transition-state theory on HSE06-D3(BJ)//r²SCAN+rVV10 with a CCSD(T) cluster correction predicts that the etch step (*O)3Si(NH2) + H2O(g) → (*O)3Si(OH) + NH3(g) (H2O replacing NH2) on α-cristobalite SiO2(101) with 4.9 single silanols per nm² (1.63 nm² cell) (remark: r2SCAN+rVV10 missed its lab check on barriers) has a log10 of the reaction rate per free site in s⁻¹ from the gas phase at 1 Torr and 25 °C of -13.5, a log10 of the reaction rate per free site in s⁻¹ from the gas phase at 1 Torr and 250 °C of -6.6, a log10 of the reaction rate per free site in s⁻¹ from the gas phase at 1 Torr and 600 °C of -2.8, a log10 of the rate constant in s⁻¹ for passage from the adsorbed state through the TS at 25 °C of -12.9, a log10 of the rate constant in s⁻¹ for passage from the adsorbed state through the TS at 250 °C of -1.6 and a log10 of the rate constant in s⁻¹ for passage from the adsorbed state through the TS at 600 °C of 4.5.

transition-state theory on RPBE//r²SCAN+rVV10 predicts that the etch step (*Si)2(*SiF)SiF + MeOH(g) → (*Si)2(*SiF)Si(OCH3) + HF(g) (MeOH replacing F) on Si(100)-(2×1), with one F on each dimer atom (1.18 nm² cell) (remark: r2SCAN+rVV10 missed its lab check on barriers) has a log10 of the reaction rate per free site in s⁻¹ from the gas phase at 1 Torr and 25 °C of -15.4, a log10 of the reaction rate per free site in s⁻¹ from the gas phase at 1 Torr and 250 °C of -8.2 and a log10 of the reaction rate per free site in s⁻¹ from the gas phase at 1 Torr and 600 °C of -4.1.